Calculated properties

We ran r2SCAN+rVV10 on the (100) surface of spinel Sn3N4 [Fd-3m] (remark: on (100), nearest to N) and found that its activation energy for H2 dissociation from the gas phase (this run's DFT functional) is 0.05 eV.